DFT results

[PBEsol] Ag2CuSnSe4 (space group I-4, tetragonal): C33 = 70.16 GPa, C44 = 18.70 GPa, Poisson's ratio (Voigt–Reuss–Hill average) = 0.398, longitudinal wave speed cL in a polycrystal = 3.634 km s⁻¹, vt (polycrystal) = 1.496 km s⁻¹, θD from elastic constants = 173.1 K
[PBEsol] InAl2C (space group P63/mmc): C33 = 229.3 GPa, C44 = 27.75 GPa, Poisson's ratio (Voigt–Reuss–Hill average) = 0.263, longitudinal wave speed cL in a polycrystal = 6.026 km s⁻¹, vt (polycrystal) = 3.418 km s⁻¹, θD from elastic constants = 462.0 K
[rVV10] Nb2CSe2 (space group R-3m): C33 = 59.98 GPa, C44 = 10.94 GPa, Poisson's ratio (Voigt–Reuss–Hill average) = 0.271
[HSEsol] Ta2WAl (space group P4/mmm): C33 = 370.7 GPa, C44 = 123.8 GPa, Poisson's ratio (Voigt–Reuss–Hill average) = 0.296, longitudinal wave speed cL in a polycrystal = 4.985 km s⁻¹, vt (polycrystal) = 2.685 km s⁻¹, θD from elastic constants = 350.8 K
[PBEsol] YAgS2 (space group P-421m, tetragonal): C33 = 95.13 GPa, C44 = 32.37 GPa, Poisson's ratio (Voigt–Reuss–Hill average) = 0.299, longitudinal wave speed cL in a polycrystal = 4.715 km s⁻¹, vt (polycrystal) = 2.525 km s⁻¹, θD from elastic constants = 304.3 K
[PBEsol] Ru6NiCu2Al5 (space group P4mm, tetragonal): C33 = 309.7 GPa, C44 = 143.8 GPa, Poisson's ratio (Voigt–Reuss–Hill average) = 0.293
[PBEsol] BaCoRhGe2 (space group I-4m2): C33 = 70.11 GPa, C44 = 53.63 GPa, Poisson's ratio (Voigt–Reuss–Hill average) = 0.252, longitudinal wave speed cL in a polycrystal = 4.181 km s⁻¹, vt (polycrystal) = 2.407 km s⁻¹, θD from elastic constants = 293.8 K
[PBEsol] Sr2NbO4 (space group I4/mmm, tetragonal): C33 = 240.0 GPa, C44 = 55.36 GPa, Poisson's ratio (Voigt–Reuss–Hill average) = 0.301, longitudinal wave speed cL in a polycrystal = 6.396 km s⁻¹, vt (polycrystal) = 3.411 km s⁻¹, θD from elastic constants = 466.9 K